We ran DFT (PBEsol) on ZrNiSi2 (Pmn21) and found that its unit cell dimension a is 3.849 Å, its unit-cell parameter b is 5.644 Å, its lattice parameter c is 5.177 Å, its mass per unit volume is 6.086 g cm⁻³, its average nearest-neighbor distance is 2.443 Å and its separation of the closest pair of atoms is 2.344 Å. We ran DFT (PBEsol) on a (010) slab of Ni2Pt (P21/m) (slab thickness = 5.3 Å) and found that its total magnetic moment per atom is 0.63 Bohr magnetons per atom. When a (100) slab of Al2As5In3 (Imm2) (slab thickness = 4.2 Å) is calculated with DFT-LDA, the valence band maximum below the vacuum level is 5.52 eV. When a (001) slab of alpha-tungsten silicide (slab thickness = 7.9 Å) is calculated with r2SCAN meta-GGA, the work function Φ is 4.63 eV. In experiments on WSi2 (I4/mmm), the work function is 4.7 eV (approximate mid-value of reported values). We ran DFT (PBE) on W_Mo^{0} in MoW (Imma) (simulation box of 36 atoms) and found that its average DOS within approximately ±0.4 eV of the Fermi level is 0.560 states/eV per atom. We ran RPBE on V_Cd^{0} in cubic spinel cadmium indium oxide (simulation box of 28 atoms) and found that its calculated largest spacing between adjacent energy levels near the Fermi level is 0.923 eV and its calculated HOMO-LUMO gap is 0.084 eV. When a (100) slab of S4TeZn5 (I-4m2) (slab thickness = 3.9 Å) is calculated with DFT (PBE) (remark: doubtful: it includes the strain energy of another functional's geometry), the E_surf is 0.26 J/m². We ran DFT (PBE) on a (010) slab of güggenite (Cu2MgO3) (slab thickness = 4.8 Å) and found that its average DOS within approximately ±0.2 eV of the Fermi level is 0.724 states/eV per atom and its largest single-site spin moment (m_max) is 0.235 μB. When a (001) slab of AlCu2GaO4 (Pnnm) (slab thickness = 5.8 Å) is calculated with DFT (PBE), the valence band maximum below the vacuum level is 4.77 eV. We ran PET-OMat-S+D3(BJ) (machine-learned potential) on B3GaIn2N3P3 (P31m) and found that its V/N is 13.0 Å³/atom. We ran revPBE+D3(BJ) on a (001) slab of cassiterite (tin(IV) oxide) (slab thickness = 9.7 Å) and found that its valence band maximum below the vacuum level is 6.57 eV. Experiment gives SnO2 (P42/mnm) an ionisation energy of 7.9 eV. We ran DFT (PBE) on a 2D sheet of GeO4PbZn2 (remark: doubtful) and found that its EA is 2.51 eV. We ran DFT-LDA on the (100) surface of GeSiO4 (P-421m) (8.6 Å film) and found that its EA is 5.90 eV. When H_i^{0} in w-boron nitride (in the nitrogen-rich limit, using a cell of 36 atoms) is calculated with r2SCAN meta-GGA (remark: doubtful: it includes the strain energy of another functional's geometry), the E_form is 5.28 eV. We ran DFT (PBEsol) on Bi_Ta in Mo3N4Ta (P-6m2) (substitution level 1/4) and found that its unit cell dimension a is 2.883 Å, its lattice parameter c is 11.46 Å, its mean distance between the dopant and its 6 nearest neighbours is 2.399 Å and its change in average atomic volume is 2.742 %. We ran SCAN on Ba3S2Se (P-6m2) and found that its calculated largest spacing between adjacent energy levels near the Fermi level is 2.416 eV and its calculated HOMO-LUMO gap is 2.416 eV.